TaNbRu₂ (110) (P4/mmm) (film thickness 6.5 Å) was studied in PBE, where its electronic DOS in a window of about ±0.2 eV centered on the Fermi energy equals 0.882 states/eV per atom.
Within PBEsol, TiNb₂CN₂ (010) (Imm2) (film thickness 4.3 Å) is found to have an electronic DOS in a window of about ±0.2 eV centered on the Fermi energy of 0.581 states/eV per atom.
The (111) surface of delta-TiH2 (Fm-3m) (7.7 Å film) was studied in PBE, where its electronic DOS in a window of about ±0.2 eV centered on the Fermi energy equals 0.758 states/eV per atom.
Within r2SCAN, the (110) surface of B2 LuAu (Pm-3m) (9.8 Å film) (remark: doubtful) is found to have an electronic DOS in a window of about ±0.2 eV centered on the Fermi energy of 0.651 states/eV per atom.
ThCu₂ (P6/mmm) was studied in r²SCAN+SOC, where its electronic DOS in a window of about ±0.2 eV centered on the Fermi energy equals 0.681 states/eV per atom and its mean carrier speed at the Fermi energy equals 4.009 10⁵ m/s.
Within PBE, a (101̄0)-oriented slab of tantalum hemicarbide (Ta₂C) (approximately 8 Å thick) is found to have an electronic DOS in a window of about ±0.2 eV centered on the Fermi energy of 0.818 states/eV per atom.
Co₃Pd (100) (Imm2) (film thickness 6.4 Å) was studied in PBEsol, where its electronic DOS in a window of about ±0.2 eV centered on the Fermi energy equals 1.257 states/eV per atom, its degree of spin polarisation around E_F equals -74.50 % and its highest spin magnetic moment among all atomic sites equals 2.018 μ_B.
Within PBE, a (101)-oriented slab of NiFe (approximately 10 Å thick, {111} in cubic notation, with aluminum replacing the outermost iron) is found to have an electronic DOS in a window of about ±0.2 eV centered on the Fermi energy of 0.640 states/eV per atom, a degree of spin polarisation around E_F of -26.17 % and a highest spin magnetic moment among all atomic sites of 2.678 μ_B.
The (001) surface of Fe2As (P4/nmm) (5.8 Å film) was studied in revPBE, where its electronic DOS in a window of about ±0.2 eV centered on the Fermi energy equals 0.711 states/eV per atom, its degree of spin polarisation around E_F equals -17.80 % and its highest spin magnetic moment among all atomic sites equals 2.386 μ_B.
Within r2SCAN, the (110) surface of nickel disilicide (NiSi₂) (Fm3̄m) (film thickness 7.7 Å) is found to have an electronic DOS in a window of about ±0.2 eV centered on the Fermi energy of 0.250 states/eV per atom.
CuPt (110) (P4/mmm) (film thickness 9.8 Å) was studied in LDA (remark: doubtful), where its electronic DOS in a window of about ±0.2 eV centered on the Fermi energy equals 0.969 states/eV per atom.
Within r2SCAN, Pt2GeSi (Pmc21) is found to have an electronic DOS in a window of about ±0.2 eV centered on the Fermi energy of 0.230 states/eV per atom.
Within r2SCAN, the (0001) surface of vanadium digermanide (VGe₂) (P6₂22) (film thickness 10.9 Å) is found to have an electronic DOS in a window of about ±0.2 eV centered on the Fermi energy of 0.572 states/eV per atom, a degree of spin polarisation around E_F of 8.28 % and a highest spin magnetic moment among all atomic sites of 1.875 μ_B.
B27 titanium monosilicide was studied in rev-vdW-DF2, where its electronic DOS in a window of about ±0.2 eV centered on the Fermi energy equals 0.302 states/eV per atom.
WMoSi₄ (110) (Cmme) (film thickness 7.9 Å) was studied in PBE, where its electronic DOS in a window of about ±0.2 eV centered on the Fermi energy equals 0.454 states/eV per atom.
h-TiAl₂ was studied in PW91, where its electronic DOS in a window of about ±0.2 eV centered on the Fermi energy equals 0.443 states/eV per atom.
TiBi₂AlO₆ (112̄0) (R3̄) (film thickness 8.3 Å) was studied in LDA, where its electronic DOS in a window of about ±0.2 eV centered on the Fermi energy equals 0.156 states/eV per atom.
Within r2SCAN, a (001) film of Sn (about 9 Å thick, with As for the outermost Sn) is found to have an electronic DOS in a window of about ±0.2 eV centered on the Fermi energy of 0.620 states/eV per atom.
Within PBEsol, Ru₂FePb (110) (Fm3̄m) (film thickness 4.4 Å) is found to have an electronic DOS in a window of about ±0.2 eV centered on the Fermi energy of 1.480 states/eV per atom, a degree of spin polarisation around E_F of 15.15 % and a highest spin magnetic moment among all atomic sites of 2.458 μ_B.
Within rSCAN, a (0001) film of Rh3Si2 (about 10 Å thick) is found to have an electronic DOS in a window of about ±0.2 eV centered on the Fermi energy of 0.527 states/eV per atom.
Within PBEsol, AgInSn (010) (Cm) (film thickness 10.6 Å) (remark: doubtful) is found to have an electronic DOS in a window of about ±0.2 eV centered on the Fermi energy of 0.376 states/eV per atom.
L12 Ni₃Fe (111) (film thickness 4.0 Å) was studied in PBEsol, where its electronic DOS in a window of about ±0.2 eV centered on the Fermi energy equals 1.176 states/eV per atom, its degree of spin polarisation around E_F equals -67.99 % and its highest spin magnetic moment among all atomic sites equals 2.875 μ_B.
SnSi₂CGe₂ (Imm2) was studied in PBE, where its electronic DOS in a window of about ±0.2 eV centered on the Fermi energy equals 0.230 states/eV per atom.
A (010)-oriented slab of TiPtSi₂ (with a thickness of about 9 Å, orientation given in the ordered crystal's own axes) was studied in PBEsol, where its electronic DOS in a window of about ±0.2 eV centered on the Fermi energy equals 0.588 states/eV per atom.
Within r²SCAN+SOC, MoReS₄ (Pm) is found to have an electronic DOS in a window of about ±0.2 eV centered on the Fermi energy of 0.445 states/eV per atom.
Within PBEsol, AlTaCSi (112̄0) (R3m) (film thickness 6.1 Å) is found to have an electronic DOS in a window of about ±0.2 eV centered on the Fermi energy of 0.422 states/eV per atom.
Within r²SCAN+rVV10, ZrSnSe₄ (C2/m) is found to have an electronic DOS in a window of about ±0.2 eV centered on the Fermi energy of 0.155 states/eV per atom.
Within PBE, a (001)-oriented slab of molybdenum digermanide (MoGe₂) (approximately 12 Å thick) is found to have an electronic DOS in a window of about ±0.2 eV centered on the Fermi energy of 0.650 states/eV per atom.
NbSi₂C₃ (P3m1) was studied in RPBE, where its electronic DOS in a window of about ±0.2 eV centered on the Fermi energy equals 0.491 states/eV per atom.
SiWN2 (P3m1) was studied in PBE, where its electronic DOS in a window of about ±0.2 eV centered on the Fermi energy equals 0.090 states/eV per atom.
A (001)-oriented slab of ruthenium metal (Ru) (thickness ~9 Å, Pt replacing the outermost Ru atoms) was studied in PBE, where its electronic DOS in a window of about ±0.2 eV centered on the Fermi energy equals 1.058 states/eV per atom.
An isolated sheet of MoSeTe (P2₁/m) (1 layer thick) was studied in r²SCAN+D3(BJ), where its electronic DOS in a window of about ±0.2 eV centered on the Fermi energy equals 0.322 states/eV per atom.